BaCuBSe3 (space group C2/m), (001) facet, thickness t = 7.1 Å by HSE06 => theoretical band gap 1.97 eV
cubic cesium manganese chloride, neutral point defect H_i, supercell of 30 atoms by r2SCAN => theoretical widest gap near the Fermi level 1.685 eV, theoretical gap between filled and empty levels 1.685 eV
TiNi2Al5 (space group I4/mmm) by HSE06 (remark: doubtful: it includes the strain energy of another functional's geometry) => energy of formation -0.61 eV per atom
MgZrAl (space group P-62m), (10-10) facet, thickness t = 13.6 Å by PBEsol => surface energy 1.61 J/m²
Li2CaI4 (space group C2/m), (110) facet, thickness t = 17.3 Å by r2SCAN => surface energy 0.19 J/m²
Zr2CoGa (space group P2_1/m), (010) facet, thickness t = 11.3 Å by r2SCAN+rVV10 (remark: doubtful: it includes the strain energy of another functional's geometry) => surface energy 2.11 J/m²
GaAl5PAs5 (space group R3), neutral point defect V_As (site 3 of 3), supercell of 24 atoms by mTASK => net spin moment of the cell 1 μB, largest spin moment on one atom 0.275 μB
Y3NiIn2Ga3 (space group P31m), Al substituting for Ga, 1 in 9 by r2SCAN+SOC => density of states within about 0.4 eV of the Fermi level 0.363 states/eV per atom